Calculated properties

Formula  Space group  Case  Method  Remark  Result
trigonal Nb2N (diniobium nitride)  P-31m  Ni at the Nb position (Ni_Nb)  PBEsol on r2SCAN geometries  not checked against measurements  E_sol(Ni), μ_Ni = E_bulk(Ni), μ_Nb = E_bulk(Nb) 2.40 eV
an extra Sn atom in amorphous Ta50Si20N30  -  relaxed from the largest voids, mean over sites  DFT-r2SCAN  not checked against measurements; a learned potential made the glass  incorporation energy with respect to bulk Sn 1.72 eV
hydrogenated amorphous silicon nitride (a-SiN:H, 20 at.% H, Si44N62H26 supercell)  -  one He atom, most stable location in one simulation box, center-to-nearest-atom distance in undisturbed glass: 2.98 Å, shortest contact: He···H 2.98 Å  rev-vdW-DF2 on r2SCAN+rVV10 geometries  not checked against measurements; the glass is a bond-switching model  insertion energy (from the gas phase, negative when bound) -0.06 eV
interstitial Mg in a-SiCN:H with 39 at.% H  -  charge state 0, ground-state site in each structural model, averaged over models  DFT-r2SCAN  not checked against measurements; the glass is a bond-switching model  incorporation energy with respect to bulk Mg -0.12 eV; E_sol (ref. free Mg atom) -1.83 eV